CrSi2N4 in P6_3/mmc was studied in r2SCAN+rVV10, where its largest atomic moment equals 1.03 μB, its magnetisation equals 0.00 T and its lead of parallel spins over the best other order equals -55.5 meV per magnetic atom.
Within r2SCAN meta-GGA, PbMg8Si7F48 in R-3 is found to have a density of 3.28 g/cm³, an energy above competing phases of 15 meV/atom and a cohesive energy of 4.89 eV/atom.
Within r2SCAN+rVV10, potassium silicide (KSi) in I4_1/acd is found to have a density of 1.90 g/cm³, an energy above competing phases of 10 meV/atom and a cohesive energy of 3.01 eV/atom.
Within r2SCAN+rVV10, the (100) facet of chromium oxide (Cr3O5) in Cmcm is found to have a surface energy of 1.4 J/m².